Calculated properties

We ran PBEsol on LaSi₂Zn₃ (space group P6/mmm) and found that its average volume per atom is 17.6 Å3/atom.
We ran PBE on Cd₃CoS₂Se₂ (space group Amm2) and found that its average volume per atom is 25.7 Å3/atom.